First-principles data

Calculations on a neutral Sr self-interstitial in ZnIr2Sr (R-3m, no. 166) (32-atom simulation cell, with respect to the elemental phases) with r2SCAN+SOC (remark: doubtful: it includes the strain energy of another functional's geometry) yield a defect formation enthalpy ΔHf of 0.81 eV.
Calculations on the (100) surface plane of HfNi2Ge2 (I4/mmm, no. 139) (film 5.7 angstroms in thickness) with HSE yield a work function Φ of 4.58 eV.
Calculations on a neutral La vacancy in FeLaBaO4 (I4mm, no. 107) (35-site supercell) with r²SCAN yield a largest displacement of a host atom of 0.911 Å.
Calculations on a neutral Sc-on-Ga antisite (site 2 of 3) in Ga3PdSc4 (Pmm2, no. 25) (32-atom simulation cell, with respect to the elemental phases) with LDA (remark: doubtful: it includes the strain energy of another functional's geometry) yield a defect formation enthalpy ΔHf of 1.51 eV.
With PET-MAD-S 1.6 (machine-learned potential), we obtain for Ta4HfSb4 (I4/m, no. 87) an E_f of -0.21 eV/atom.
Calculations on PbSbO2I (Cmcm) with revTPSS yield an electron effective mass m* of 0.35 m_0.
With r²SCAN, we obtain for a neutral Te vacancy (site 2 of 2) in Sc8Ge3BiTe4 (R-3m, no. 166) (32-atom simulation cell, with respect to the elemental phases) a defect formation enthalpy ΔHf of 4.01 eV.
Calculations on CdCaBaPAs (Cmc21, no. 36) with HSE yield a calculated lowest direct bandgap of 1.616 eV.
With r2SCAN+D3(BJ)-ATM, we obtain for Hf incorporated on the Ir sublattice in alpha-lithium iridate (C2/m, no. 12) (1 of 6 replaced) an energy of substitution of -7.98 eV.
With BEEF-vdW, we obtain for the (010) surface plane of Mo3Ti (Cmmm, no. 65) (film 11.2 angstroms in thickness) an electronic density of states near the Fermi level (within about 0.2 eV) of 1.070 states/eV per atom.
Calculations on Al2Ga4P3As3 (Pm, no. 6) with HSE yield a calculated maximum bandgap in the neighbourhood of the Fermi energy of 1.935 eV and a calculated energy separation between the highest filled and lowest empty states of 1.935 eV.
With GGA-PBEsol, we obtain for Pb incorporated on the Co sublattice in double perovskite CoFeLa2O6 (R-3, no. 148) (1 of 4 replaced) a net μ_spin per cell of 19 μ_B and a largest atomic spin magnetic moment of 3.436 μ_B.